Computed values

We ran HSE06 on r2SCAN geometries on an O atom (bonded to 1 In and 2 Ga; 2.37 Å from the defect) at an O vacancy holding one H (charge +1; as H on metal; the missing O was bonded to 3 Ga; nearest metals Ga at 1.5 Å, Ga at 1.9 Å, Ga at 3.4 Å, Ga at 3.6 Å and Ga at 3.6 Å) in indium gallium oxide (amorphous, 1 In per 5 Ga) (remark: such values missed their lab check; a learned potential made the glass; includes a lasting rearrangement of the glass) and found that its ¹⁷O quadrupole coupling C_Q (eQV_zz/h) is 4.39 MHz.
We ran r2SCAN ΔSCF on r2SCAN+rVV10 geometries on a C atom (in COS; bonded to O and S, and to Si of the surface) of reacted COS (inserted into a surface Si-Si bond) on Si(100)(2×1) with 0.5 ML OH and 0.5 ML H paired on each dimer, with OH confined to one side of the row (adsorbate coverage of 0.85 per nm²) (remark: not checked against measurements; the surface is metastable, as it has a lower form; other products may be lower; less sure, as electrons probably drifted into a level that the hole pulls down) and found that its C 1s binding energy shift relative to C bonded to O and S in gas-phase COS is -4.87 eV and its core-hole screening contribution to the C 1s binding-energy shift relative to C bonded to O and S in gaseous COS is -3.79 eV.
When a regular Si-O bond near the interface of SiO2 on the polar faces of Al0.25Ga0.75N (1.6 Å into the amorphous SiO2 from interface 1, the metal face, (0001), of Al0.25Ga0.75N against SiO2, total charge 0, reaction: Si-O + HF → Si-F + H-O) is calculated with DFT-HSE06 (remark: one path at one site in one model; may include a change elsewhere in the stack; not checked against measurements), the ΔE‡ (forward) is 1.59 eV, the barrier height for the reverse reaction is 2.81 eV and the EFS − EIS is -1.22 eV.
We ran RPBE on r2SCAN+rVV10 geometries on a shorted capacitor of tetragonal (P4mm) PbZr0.5Ti0.5O3 (001) between Ir(001) electrodes (16 cation planes thick, ending in (Zr,Ti)O2 below and PbO above, ordered alloy, fcc Ir strained to fit the film, abrupt single-domain model) (remark: not checked against measurements; a band edge is near the Fermi level in r2SCAN+rVV10, so carriers may spill into the film) and found that its interface-averaged electron Schottky barrier in the up-polarized state minus that in the down-polarized state is 0.42 eV.
We ran HSE06 on r2SCAN+rVV10 geometries on tetragonal (P42/nmc) Hf0.5Zr0.5O2 with Be on 3.12% of the cation sites and compensating vacancies on 1.56% of the O sites (clamped to the polar phase's (111) plane at -2% biaxial strain, in its own lowest orientation, one quasi-random Zr16Hf15BeO63 cell) (remark: the same calculation in r2SCAN+rVV10 missed its lab check; the tetragonal cell is distorted, and is tetragonal only on average) and found that its energy difference from the polar Pca2_1 film, E − E_film(Pca2_1) is -9.6 meV per formula unit.
When the second intermediate in the aqueous cleavage of the In-O bond of InCl2(H2O)-OIn(OH)2(H2O) (a cluster model of In2O3) by H2O2 (keeping its O-O bond) (3 further explicit waters, etchant at 1 mol/L, a path on which the metal first binds the new group; at this point: with the bond whole and a new group other than water on the metal) is calculated with ωB97M-V/SMD//B3LYP-D4, the Wiberg bond order between the central In and the leaving O is 0.36, the intrinsic atomic orbital (IAO) charge on the In center is 1.30 e and the q_IAO(leaving O) is -0.91 e.
We ran TASK on r2SCAN geometries on AlAs (F-43m) with O on 1.56% of the As sites (3.4×10²⁰ cm⁻³) (periodic array of neutral dopants, at the undoped r2SCAN lattice, site symmetry 3m, no spin-orbit coupling) (remark: not checked against measurements; one dopant per cell can't show mixed charge states) and found that its host-band free-carrier density normalised to the dopant density is 0.00.
We ran LAK ΔSCF on r2SCAN geometries on a Ti atom (bonded to 4 N at 1.93 to 2.19 Å and 1 C at 2.08 Å; bonded to the added C; 0.3 Å into the electrode from the electrode's outer plane) at C on O's site (1.0 Å outside the electrode's outer plane) in a stack of monoclinic HfO2(010) between TiN(001) electrodes with 7.5 more O per nm² (remark: atoms' shifts narrowly missed their lab check; one small model of the interface; includes a wider rearrangement of the stack; atoms move off their sites) and found that its Fermi-level-referenced Ti 2p3/2 binding energy (calibrated with one measured line) is 455.30 eV and its Ti 2p core-electron binding energy (CEBE) minus its mean inside the electrode without the defect is 0.28 eV.
We ran HSE06 (partly with r2SCAN force constants) + T-matrix on interstitial Li in C (Fd-3m) (charge +1) (remark: not checked against measurements; from a small supercell, whose images affect the defect strongly) and found that its lowest phonon resonance frequency (sharp or broad resonance) in the scattering phase shifts is 27 THz.
When the band of the C-C stretch of CH bonded to two C and Hf (the higher in wavenumber of 2 such; 2 modes per cell) at the reacting site before the step O-Hf(C5H5)(NMe2)(OH)* + H2O → O-Hf(C5H5)(OH)2* + HNMe2 (earlier: HfCp(NMe2)3 binds at O-H and loses NMe2 as HNMe2, then H2O replaces the grafted group's NMe2 with OH, releasing HNMe2) on hydroxylated (101) face of α-cristobalite SiO2 with 4.9 OH nm⁻² present as single silanols (1.6 nm² surface cell) is calculated with r2SCAN+rVV10, the avg. bond length (stretching bonds) is 1.416 angstrom and the k∥ (Cartesian, interatomic, along the bond) is 28.9 eV/Å².
We ran RPBE on F diffusion along the Σ3(112)[1-10] symmetric tilt GB in bcc Mo (remark: the same calculation in r2SCAN missed its lab check) and found that its E(substitutional F) − E(most stable F state there) is 0.00 eV and its relative energy of interstitial F, referenced to the most stable F state there is 0.04 eV.
We ran transition-state theory on r2SCAN+rVV10 on the reaction H* + H* → H2(g) (recombinative desorption) at two bonded surface atoms (In-H and P-H) on otherwise clean InP(111)A-2×2 (1.80 nm² cell) (remark: this method missed its lab check on barriers; a higher saddle may lie on the way) and found that its log10 k (k in s⁻¹) at 400 °C is 2.0, its log10 k (k in s⁻¹) at 550 °C is 4.1 and its log10 k (k in s⁻¹) at 700 °C is 5.5.